DFT results

Crystal; Symmetry; Method; Result
PbSbF₇; #2; r2SCAN+rVV10; "ratio of bulk to shear moduli (K/G) 1.99; longitudinal acoustic velocity 3.25 km s⁻¹; transverse wave speed cT 1.78 km s⁻¹; average sound velocity 1.99 km s⁻¹; ΘD 248 K; minimum lattice thermal conductivity 0.67 W/mK"
ScInO3; P63/mmc; r²SCAN; "band gap pressure coefficient 37.1 meV/GPa; calculated band gap volume deformation potential -6.29 eV; calculated aV (lowest direct gap) -6.29 eV; bulk modulus 170 GPa"
LaMg8Ir4; I4/mmm; r²SCAN; cell volume per atom 18.5 Å³ per atom
Sr₂CuO₂F; #166; r²SCAN; formation enthalpy -2.62 eV per atom
rhombohedral neodymium aluminate; -; r²SCAN; "average Bader volume of Nd 15.1 Å^3; average Bader volume of Al 3.1 Å^3; average Bader volume of O 11.6 Å^3"
ordered Ta₀.₅Nb₂.₅Ru; #139; r²SCAN; g(EF) 0.46 per eV per atom
Sr2YTaO6; C2/m; r²SCAN; formation enthalpy -3.46 eV per atom
Sr2GeSe3; C2/c; r2SCAN+rVV10 shifted to the HSE06 gap; "energy at which direct absorption first reaches 1 per micrometre 2.94 eV; calculated absorption onset energy minus bandgap 0.13 eV; energy at which direct absorption first reaches 10 per micrometre 3.07 eV; absorption coefficient at 589 nm from direct transitions 0.00 per μm; limiting efficiency of a 0.5-micrometre-thick solar cell based on the direct absorption spectrum 5.1 %"